{"formula": "Te3SeO8", "sg": "P-1", "case": "(001) surface, ending in O over Se", "xc": "r2SCAN+rVV10", "calculated electronic band gap of the surface [eV]": 3.21}
{"formula": "RbTiBr3", "sg": "P-1", "case": "(001) surface, ending in RbBr over 2 Br", "xc": "r2SCAN+U+rVV10", "calculated electronic band gap of the surface [eV]": 2.16}